Calculated properties

crystal; symmetry; case; theory; result
rutile SnO2; P42/mnm; Nb on Sn's site next to Zn on Sn's site, charge +1, spin 1, about C1 symmetry; r2SCAN on HSE06 geometries; "spin population summed over all Nb atoms 0.00 electrons; spin population summed over all O atoms 2.04 electrons; spin population summed over all Sn atoms -0.04 electrons; spin population summed over all Zn atoms 0.01 electrons"
monoclinic ZrO2; -; complex of Zr-site Nb and Zr-site Y, charge +1, spin 1/2, about C1 symmetry; DD-PBE0 on HSE06 geometries; "spin population summed over all Nb atoms 0.00 electrons; spin population summed over all O atoms 1.04 electrons; spin population summed over all Y atoms -0.01 electrons; spin population summed over all Zr atoms -0.04 electrons"